DFT results

At the rev-vdW-DF2 level, the band of the Si-O stretch of OH bonded to Si (mixed with the bend of OH bonded to Si; motion of the slab's own bonds; the lower in wavenumber of 2 such; one mode per cell) at the reacting site after the step Hf-O-H* + SiMe3(NMe2) → Hf-O-SiMe3* + HNMe2 (earlier: HfCl4 binds at O-H and loses Cl as HCl, then H2O replaces the grafted group's Cl with OH, releasing HCl (three times)) on low-cristobalite SiO₂(101) (single-silanol coverage: 4.9 nm⁻²) (simulation cell of 1.6 nm²) (remark: such values missed their lab check in r2SCAN+rVV10; another conformer than in r2SCAN+rVV10; the product may have lower forms) shows a harmonic wavenumber of 877 cm-1.
At the HISS level, the titanium vacancy in rutile TiO₂ (spin-polarized, total moment 2 μB at charge state 0 and 1 μB at charge state -1) (remark: one charge is never the lowest (negative U); one vibration describes it poorly; depends on the cell's size; such values missed their lab check) shows a Huang Rhys factor (charge 0, from the geometry of charge -1) of 80, an effective phonon energy (charge 0, along the 0/-1 configuration coordinate) of 20 meV, a Huang Rhys factor (charge -1, from the geometry of charge 0) of 59 and an effective phonon energy (charge -1, along the 0/-1 configuration coordinate) of 29 meV.
According to ωB97X-D3(BJ), gaseous Cr(CO)4(SMe2) (name: tetracarbonyl(dimethyl sulfide)chromium) has a Hirshfeld charge on the Cr atom of 0.22 e, a least positive Hirshfeld charge on one carbonyl ligand of -0.16 e, a most positive Hirshfeld charge on one carbonyl ligand of -0.09 e and a Hirshfeld charge on the dimethyl sulfide ligand of 0.24 e.
According to HSE06, the complex formed by carbon on the oxygen site and scandium on the zirconium site in monoclinic ZrO₂ (charge +1, spin 1, on the O site with 3 Zr at a mean 2.09 Å, about C1 symmetry, nucleus: Zr with 6 O at 2.10 to 2.23 Å and 1 C at 2.37 Å, 2.37 Å from the atom with the most spin) has a net f spin on the atom (in its PAW sphere) of 0.002 electrons.